Simulation summary

| formula | system | functional | ΔE_mix vs. isostructural 2D Al2TeSe and 2D Ga2TeSe [meV/atom] |
|---|---|---|---|
| AlGaTeSe | sheet | DFT-PBEsol | -14.00 |